Computed values

Task: estimate the PBE+D3 result for a free-standing 2D crystal of ordered In0.5Ga0.5S0.5Se0.5 (No. 160) (1L) (remark: doubtful).
Answer: E_vac − E_VBM 5.91 eV

Q: What does PET-OMat-S (machine-learned potential) give for a NiAs-type CrSb(10-10) slab (No. 194) (t_film = 3.5 Å)?
A: The γ_surf is 0.86 J/m².

Q: What does DFT (PBEsol) give for the (11-20) surface of NbC (P63/mmc) (7.8 Å film)?
A: The γ_surf is 3.42 J/m².
Experiment gives NbC (Fm-3m) a mean surface energy of 2.35 J/m².

Task: estimate the PW91 result for an ordered Si1.5Ge0.5C(100) slab (No. 5) (t_film = 15.2 Å).
Answer: CBM depth below vacuum 4.74 eV

Task: estimate the MS2 result for HfWO4 (Pc) (remark: doubtful: the average over energy may be far from the value at the Fermi level itself, and can even change the other way).
Answer: density of states N(E) averaged over approximately E_F ± 0.4 eV 0.357 states/eV per atom

Task: estimate the DFT (PBE) result for a neutral O vacancy (site 2 of 4) in Li3Ti8O16 (P-4m2) (27-atom cell, from the pure elements) (remark: doubtful: it includes the strain energy of another functional's geometry).
Answer: defect formation enthalpy ΔH_f 5.53 eV

Task: estimate the DFT (PBE) result for an ordered RbCsSe1.5S1.5(010) slab (No. 8) (t_film = 15.9 Å).
Answer: average nearest-neighbour interatomic distance 2.722 angstrom, film thickness t from the outermost nuclear positions 15.65 angstrom and shortest interatomic distance d_min 2.080 angstrom

Q: What does DFT-LDA give for Cd12S10TeSe (No. 1) (remark: doubtful: it includes the strain energy of another functional's geometry)?
A: The ΔH_f is -0.61 eV per atom.